According to PET-OMat-S (machine-learned potential), Co4Pt (I4/m) has a lowest zone-center optical phonon frequency (negative if imaginary) of 145.9 cm-1.

At the SevenNet-l3i5 (machine-learned potential) level, Ti3Ir2Pt (P4/mmm) shows a lowest zone-center optical phonon frequency (negative if imaginary) of 57.75 cm-1.

According to EAM (force field), CoPdNi3 (R3m) has a lowest zone-center optical phonon frequency (negative if imaginary) of 63.77 cm-1.

According to PBEsol, Hg3ZnTe4 (I-42m) has a lowest zone-center optical phonon frequency (negative if imaginary) of 22.92 cm-1.

At the PET-OMAD-S (machine-learned potential) level, Ga3NAsSb (Cm) shows a lowest zone-center optical phonon frequency (negative if imaginary) of 67.88 cm-1.

At the PBEsol level, SrMoNiP2 (I-4m2) shows a lowest zone-center optical phonon frequency (negative if imaginary) of 95.51 cm-1.

At the PET-OMat-S (machine-learned potential) level, Hf2NbCN2 (I4mm) shows a lowest zone-center optical phonon frequency (negative if imaginary) of 122.3 cm-1.

At the PET-OMat-S+D3(BJ) (machine-learned potential) level, Ag2TeI6 (P-31m) shows a lowest zone-center optical phonon frequency (negative if imaginary) of 13.54 cm-1.